Computed values

With DFT-r2SCAN, we obtain for LuOBr (lutetium oxybromide) (space group P4/nmm) a crystallographic density D$_{x}$ of 7.38 g cm⁻³, an energy relative to competing phases of 16 meV per atom and a cohesive energy (E$_{coh}$) of 5.97 eV/atom.
Calculations on rock-salt YBi (space group Fm-3m) with DFT-r2SCAN yield a crystallographic density D$_{x}$ of 7.83 g cm⁻³, an energy relative to competing phases of -295 meV per atom, a cohesive energy (E$_{coh}$) of 4.33 eV/atom and a density of states at the Fermi level of 0.11 per eV per atom.
Calculations on LiZrCu2 (space group Fm-3m) with DFT-r2SCAN yield a crystallographic density D$_{x}$ of 6.22 g cm⁻³, a cohesive energy (E$_{coh}$) of 3.78 eV/atom and a density of states at the Fermi level of 0.93 per eV per atom.
With DFT-r2SCAN, we obtain for NiAs-type BaO (space group P63/mmc) a crystallographic density D$_{x}$ of 6.02 g cm⁻³, an energy relative to competing phases of 120 meV per atom and a cohesive energy (E$_{coh}$) of 5.08 eV/atom. Experimentally, BaO (Fm-3m) has a cohesive energy of 5.12 eV per atom (atomization enthalpy at 298 K, from measured heats, thermochemical cycle). Experimentally, BaO (cubic, Fm-3m) has a density of 5.992 g/cm³ (single crystal, 298 K).
Calculations on KLa$_{5}$Ti$_{5}$O$_{18}$ (space group R3) with DFT-r2SCAN yield a crystallographic density D$_{x}$ of 5.92 g cm⁻³, an energy relative to competing phases of 17 meV per atom and a cohesive energy (E$_{coh}$) of 6.81 eV/atom.
Calculations on CrTh$_{2}$N$_{3}$ (space group Immm) with DFT-r2SCAN yield a crystallographic density D$_{x}$ of 10.55 g cm⁻³, an energy relative to competing phases of -83 meV per atom, a cohesive energy (E$_{coh}$) of 6.57 eV/atom and a density of states at the Fermi level of 0.12 per eV per atom. In experiments on CrTh2N3 (Immm), the density is 10.623 g/cm³ (U2CrN3 type, X-ray density).
With rev-vdW-DF2, we obtain for BiTeAt (space group P$\bar{3}$m1) a crystallographic density D$_{x}$ of 7.66 g cm⁻³ and an energy relative to competing phases of -28 meV per atom.
With DFT-r2SCAN, we obtain for Sr2Mg2CuP3 (space group P63/mmc) a crystallographic density D$_{x}$ of 3.56 g cm⁻³, an energy relative to competing phases of 10 meV per atom and a cohesive energy (E$_{coh}$) of 3.70 eV/atom.
Calculations on rhombohedral cesium germanium iodide with r2SCAN+rVV10 yield a crystallographic density D$_{x}$ of 4.63 g cm⁻³, an energy relative to competing phases of -14 meV per atom and a cohesive energy (E$_{coh}$) of 2.77 eV/atom.
With DFT-r2SCAN, we obtain for Ta2WH2 (space group Imm2) a crystallographic density D$_{x}$ of 16.05 g cm⁻³, a cohesive energy (E$_{coh}$) of 5.81 eV/atom and a density of states at the Fermi level of 0.244 per eV per atom.
Calculations on LaNiSnH$_{2}$ (space group P6$_{3}$/mmc) with r2SCAN+rVV10 yield a crystallographic density D$_{x}$ of 7.24 g cm⁻³, an energy relative to competing phases of -29 meV per atom, a cohesive energy (E$_{coh}$) of 4.12 eV/atom and a density of states at the Fermi level of 0.32 per eV per atom.
Calculations on KCd$_{2}$ (space group Imma) with DFT-r2SCAN yield a crystallographic density D$_{x}$ of 4.70 g cm⁻³, an energy relative to competing phases of 18 meV per atom, a cohesive energy (E$_{coh}$) of 1.09 eV/atom and a density of states at the Fermi level of 0.60 per eV per atom.
With r2SCAN+rVV10, we obtain for SrTiCl$_{6}$ (space group R$\bar{3}$) a crystallographic density D$_{x}$ of 2.77 g cm⁻³, an energy relative to competing phases of 55 meV per atom and a cohesive energy (E$_{coh}$) of 4.07 eV/atom.
Calculations on LiO$_{2}$ (lithium superoxide) (space group C2/m) with optB86b-vdW yield a crystallographic density D$_{x}$ of 1.93 g cm⁻³.
Calculations on TlBO$_{3}$ (space group R$\bar{3}$c) with DFT-r2SCAN yield a crystallographic density D$_{x}$ of 7.58 g cm⁻³, an energy relative to competing phases of -33 meV per atom and a cohesive energy (E$_{coh}$) of 5.06 eV/atom.
Calculations on NaAuSe (space group Pmma) with r2SCAN+rVV10 yield a crystallographic density D$_{x}$ of 6.56 g cm⁻³ and a cohesive energy (E$_{coh}$) of 3.20 eV/atom.